Calculated properties

We ran DFT-r2SCAN on the calcium iridium hydride CaIrH₆ (R3m) and found that its volume is 11 Å³ per atom.